Q: What does HSE06 give for monoclinic CsHg2TlTe2Se2 [C2] (remark: doubtful: it includes the strain energy of another functional's geometry)?
A: The mixing energy relative to CsHg2TlTe4 and CsHg2TlSe4 in the I222 structure is 5.222 meV/atom.

Q: What does CAM-B3LYP give for triclinic CsHg2TlTeSe3 [P1] (remark: doubtful: it includes the strain energy of another functional's geometry)?
A: The mixing energy relative to CsHg2TlTe4 and CsHg2TlSe4 in the I222 structure is 4.376 meV/atom.